With LDA, we obtain for Mn2As2Se5S3 [P1, no. 1] (remark: doubtful: it includes the strain energy of another functional's geometry) a MnAsSe4–MnAsS4 mixing energy (C2/m endmembers as reference) of 8.573 meV/atom.